orthorhombic CaPtP (Pmc2_1), neutral vacancy on the platinum sublattice (site 1 of 2), vs. pure elements, 24 atoms/cell
functional: DFT (LDA)
remark: doubtful: it includes the strain energy of another functional's geometry
formation energy: 2.49 eV

tetragonal TiNb2Ga4 (I4/mmm), neutral vacancy on the gallium sublattice, vs. pure elements, 28 atoms/cell
functional: MACE-MPA-0 (machine-learned potential)
formation energy: 1.75 eV

trigonal WSnS4 (P-3m1), neutral vacancy on the tin sublattice, vs. pure elements, 48 atoms/cell
functional: HSE06+D3(BJ)
remark: doubtful: it includes the strain energy of another functional's geometry
formation energy: 4.96 eV

Ga4NP2As (P-4m2), neutral As vacancy, 32-atom cell, from the pure elements
functional: DFT-HSE06
remark: doubtful: it includes the strain energy of another functional's geometry
formation energy: 3.15 eV

monoclinic Ba2SrCaO4 (P2/m), neutral vacancy on the calcium sublattice, vs. pure elements, 32 atoms/cell
functional: MACE-MPA-0+D3(BJ) (machine-learned potential)
formation energy: 6.39 eV

Ta2RuNiSi2 (R3m), neutral Si vacancy (4-fold site), 24-atom cell, from the pure elements
functional: DFT-r2SCAN
formation energy: 4.49 eV

triclinic GeSiC (P1), neutral hydrogen interstitial defect, vs. pure elements, 48 atoms/cell
functional: DFT (LDA)
remark: doubtful: it includes the strain energy of another functional's geometry
formation energy: -0.01 eV

orthorhombic Pt5ZnAl2 (Cmmm), neutral vacancy on the zinc sublattice, vs. pure elements, 32 atoms/cell
functional: DFT-PBEsol
formation energy: 2.10 eV

tetragonal Pd5Ag4 (I4/mmm), neutral vacancy on the silver sublattice, Ag-rich limit, 27-atom supercell
functional: DFT-PBEsol
formation energy: 1.53 eV

Cd3ZnSe2Te2 (Amm2), neutral Se vacancy (next to 2 Cd and 2 Zn), 32-atom cell, from the pure elements
functional: DFT-HSE06
remark: doubtful: it includes the strain energy of another functional's geometry
formation energy: 3.15 eV

triclinic TaMo3Se4Te4 (P1), neutral vacancy on the selenium sublattice (site 2 of 4), vs. pure elements, 24 atoms/cell
functional: r2SCAN+rVV10
formation energy: 2.94 eV

trigonal Sc10As3Se3 (P31m), neutral vacancy on the scandium sublattice (5-fold site), vs. pure elements, 48 atoms/cell
functional: r2SCAN+D3(BJ)
formation energy: 1.54 eV

tetragonal Na5HCl4 (I4/mmm), neutral fluorine interstitial defect, vs. pure elements, 30 atoms/cell
functional: DFT-PBEsol
formation energy: -0.60 eV

tetragonal Y2Pd3RhGe4 (P-4m2), neutral vacancy on the palladium sublattice (4-fold site), vs. pure elements, 40 atoms/cell
functional: DFT-PBEsol
formation energy: 2.01 eV

monoclinic MgCd5Hg2Te8 (Pm), neutral vacancy on the tellurium sublattice (site 1 of 8), vs. pure elements, 32 atoms/cell
functional: DFT-PBEsol
formation energy: 0.62 eV

triclinic BaBi2F12 (P-1), neutral vacancy on the fluorine sublattice (site 3 of 6), vs. pure elements, 30 atoms/cell
functional: HSE06+D3(BJ)
remark: doubtful: it includes the strain energy of another functional's geometry
formation energy: 2.01 eV